a-SiOCN containing 11 at.% H (Si40O40N18C10H14 cell), reaction Si-C + H2O → Si-OH + H-C of one molecule with one Si-C bond, at one 1.88 Å bond picked as typical, with the attacked Si bonded to 2 O, 1 N and 1 C, and the leaving C to 4 Si at angles of 105°, 111° and 122° to the bond, in the product by r²SCAN+rVV10 (remark: the glass is a bond-switching model; other bonds change too) => distance from the attacked Si to the leaving C 2.85 Å, distance from the attacked Si to the molecule's O 1.67 Å, distance from the molecule's O to the transferred H 2.38 Å, distance from the leaving C to the transferred H 1.08 Å
amorphous hydrogenated silicon carbide (a-SiC:H) containing 42 at.% hydrogen (Si40C44H60 model), reaction Si-C + HF → Si-F + H-C of one molecule with one Si-C bond, at one 1.91 Å bond picked for a low product, with the attacked Si bonded to 1 H and 3 C, and the leaving C to 1 H and 3 Si at angles of 101°, 103° and 131° to the bond, with the molecule beside it, before it reacts by r²SCAN+rVV10 (remark: the glass is a bond-switching model) => distance from the attacked Si to the leaving C 1.92 Å, distance from the attacked Si to the molecule's F 3.79 Å, distance from the molecule's F to the transferred H 0.96 Å, distance from the leaving C to the transferred H 4.26 Å
a-SiCN:H (39 at.% H, Si36N22C28H54), reaction Si-C + HCl → Si-Cl + H-C of one molecule with one Si-C bond, at one 1.91 Å bond picked as typical, with the attacked Si bonded to 1 N and 3 C, and the leaving C to 4 Si at angles of 99°, 102° and 108° to the bond, in the product by r²SCAN+rVV10 (remark: the glass is a bond-switching model; the molecule splits at another bond first) => distance from the attacked Si to the leaving C 3.35 Å, distance from the attacked Si to the molecule's Cl 2.11 Å, distance from the molecule's Cl to the transferred H 2.66 Å, distance from the leaving C to the transferred H 1.09 Å
Si22C22O33H66 model of organosilicate glass (SiCOH) with a methyl-to-silicon ratio of 1, reaction Si-CH3 + HCl → Si-Cl + CH4 of one molecule with one Si-CH3 bond, at one 1.85 Å bond picked for a low product, with the attacked Si bonded to 2 O and 2 C, and the leaving C to 3 H and 1 Si at angles of 110°, 111° and 112° to the bond, with the molecule beside it, before it reacts by r²SCAN+rVV10 (remark: the glass is a bond-switching model) => distance from the attacked Si to the leaving C 1.86 Å, distance from the attacked Si to the molecule's Cl 3.94 Å, distance from the molecule's Cl to the transferred H 1.28 Å, distance from the leaving C to the transferred H 2.82 Å
hybrid organosilica glass (SiCOH) with CH2 substituted for one in four bridging oxygens (simulation cell Si32C16O48H32), reaction Si-C + NH3 → Si-NH2 + H-C of one molecule with one Si-C bond, at one 1.84 Å bond picked for a low product, with the attacked Si bonded to 3 O and 1 C, and the leaving C to 2 H and 2 Si at angles of 106°, 111° and 117° to the bond, with the molecule beside it, before it reacts by r²SCAN+rVV10 (remark: the glass is a bond-switching model) => distance from the attacked Si to the leaving C 1.84 Å, distance from the attacked Si to the molecule's N 4.70 Å, distance from the molecule's N to the transferred H 1.02 Å, distance from the leaving C to the transferred H 4.15 Å
H-free amorphous silicon oxycarbide with 9 at.% C (Si42C10O64 model), reaction Si-C + NH3 → Si-NH2 + H-C of one molecule with one Si-C bond, at one 1.94 Å bond picked for a low transition state, with the attacked Si bonded to 3 O and 1 C, and the leaving C to 4 Si at angles of 106°, 110° and 114° to the bond, in the product by r²SCAN+rVV10 (remark: the glass is a bond-switching model) => distance from the attacked Si to the leaving C 3.28 Å, distance from the attacked Si to the molecule's N 1.69 Å, distance from the molecule's N to the transferred H 2.53 Å, distance from the leaving C to the transferred H 1.09 Å
organosilicate glass (SiCOH) with CH3/Si = 1/3 (Si30C10O55H30 model), reaction Si-CH3 + HF → Si-F + CH4 of one molecule with one Si-CH3 bond, pre-reaction complex at one 1.83 Å Si–C bond chosen for a low-energy transition state, attacked Si bonded to 3 O and 1 C, leaving C bonded to 3 H and 1 Si at 109°, 111° and 113° to that bond by r²SCAN+rVV10 (remark: the glass is a bond-switching model) => distance from the attacked Si to the leaving C 1.83 Å, distance from the attacked Si to the molecule's F 3.50 Å, distance from the molecule's F to the transferred H 0.96 Å, distance from the leaving C to the transferred H 3.05 Å
a-SiBCN containing 8 at.% H (Si28B24N54C8H10 cell), reaction Si-C + HF → Si-F + H-C of one molecule with one Si-C bond, at one 1.82 Å bond picked for a low transition state, with the attacked Si bonded to 3 N and 1 C, and the leaving C to 1 B and 2 Si at angles of 106° and 133° to the bond, with the molecule beside it, before it reacts by r²SCAN+rVV10 (remark: the glass is a bond-switching model; other bonds change too) => distance from the attacked Si to the leaving C 1.84 Å, distance from the attacked Si to the molecule's F 3.17 Å, distance from the molecule's F to the transferred H 1.00 Å, distance from the leaving C to the transferred H 1.69 Å
a-SiCN:H (21 at.% H, Si46N32C26H28), reaction Si-C + NH3 → Si-NH2 + H-C of one molecule with one Si-C bond, product state for one representative 1.9 Å Si–C bond, attacked Si initially coordinated by 2 N and 2 C, leaving C by 2 H and 2 Si at 107°, 110° and 112° to that bond by r²SCAN+rVV10 (remark: the glass is a bond-switching model) => distance from the attacked Si to the leaving C 3.41 Å, distance from the attacked Si to the molecule's N 1.69 Å, distance from the molecule's N to the transferred H 2.04 Å, distance from the leaving C to the transferred H 1.07 Å
porous organosilicate glass (SiCOH) with two methyl groups to three Si (modelled as Si27C18O45H54), reaction Si-CH3 + H2O → Si-OH + CH4 of one molecule with one Si-CH3 bond, at one 1.84 Å bond picked as typical, with the attacked Si bonded to 3 O and 1 C, and the leaving C to 3 H and 1 Si at angles of 110°, 111° and 111° to the bond, with the molecule beside it, before it reacts by r²SCAN+rVV10 (remark: the glass is a bond-switching model) => distance from the attacked Si to the leaving C 1.83 Å, distance from the attacked Si to the molecule's O 3.42 Å, distance from the molecule's O to the transferred H 0.97 Å, distance from the leaving C to the transferred H 3.80 Å